Simulation summary

[PBE0@PBE] trigonal ordered MoS0.5Se1.5 (space group P3m1, trigonal), neutral Se antisite on the S site, calculated in a cell of 24 atoms: calculated largest Eg near the Fermi energy = 1.939 eV, calculated gap between the highest occupied and lowest unoccupied levels = 1.939 eV
[r2SCAN+rVV10] Hf3Zr4N7 (space group R3): N(E) within ~0.4 eV of EF = 0.320 states/eV per atom
[DFT (LDA)] Zr2Si (space group I4/mmm), (100) surface, 7.7 Å film (remark: doubtful: it includes the strain energy of another functional's geometry): surface energy = 2.21 J m⁻²
[DFT (r2SCAN)] tetragonal Al2 Cu1 Ir2 Mn1 Zr2 (space group P-4m2, tetragonal), Ir-site Pt (site 1 of 2), 1 of 8 replaced: N(E) within ~0.4 eV of EF = 0.406 states/eV per atom
[PBEsol+DMFT] orthorhombic Fe1 Ge1 O1 S1 (space group P212121, orthorhombic), (010)-oriented surface, 7.2 Å thick: largest long-lived d-shell local moment in the paramagnetic state = 2.494 Bohr magnetons, maximum short-time (τ = 0) d-shell moment = 2.734 Bohr magnetons
[DFT-PBEsol] Cl3 I1 N1 V1, Cl-site S (site 3 of 3) in a sheet, 5.56% S-doped (remark: doubtful): E_vac − E_CBM = 6.14 eV
[r2SCAN+rVV10] monoclinic C2 N2 Ni1 S2 (space group C2/m, monoclinic), neutral N antisite on the S site, calculated in a cell of 42 atoms: average outward displacement of the defect's nearest neighbors = -0.092 Å, maximum host-atom displacement = 0.362 Å
[DFT-PBEsol] LaYIrZn (space group F-43m), Lu substituting for La, 1 in 8: a = 7.023 Å, mean dopant–neighbour distance over the 8 closest atoms = 2.911 Å, relative change in mean atomic volume = -1.357 %
[PET-OMAD-S (machine-learned potential)] Pd2In3 (space group P-3m1), Hf substituting for Pd, 1 in 12: energy of substitution = 2.16 eV
[DFT (r2SCAN)] BaAgBi (space group P4/nmm), (100) surface, 7.5 Å film: surface energy = 0.56 J m⁻²
[DFT (r2SCAN)] monoclinic N6 Ta1 Ti2 Zr3 (space group C2/m, monoclinic): N(E) within ~0.4 eV of EF = 0.387 states/eV per atom
[hybrid DFT (HSE06)] cubic Ca6 In1 O8 (space group Fm-3m, cubic), neutral Ca vacancy, calculated in a cell of 30 atoms: N(E) within ~0.4 eV of EF = 0.495 states/eV per atom